First-principles data

Q: What does TPSS give for hexagonal TaSn in No. 191?
A: The energy of formation is 0.05 eV/atom.

Task: estimate the RPA@r²SCAN result for Cu2HfP2 in P-3m1.
Answer: energy of formation -0.64 eV/atom

Task: estimate the GGA-PBEsol result for tetragonal ScTi2Al4 in No. 139.
Answer: energy of formation -0.41 eV/atom

Task: estimate the GGA-PBEsol result for tetragonal Zr2AuZn in No. 139.
Answer: energy of formation -0.41 eV/atom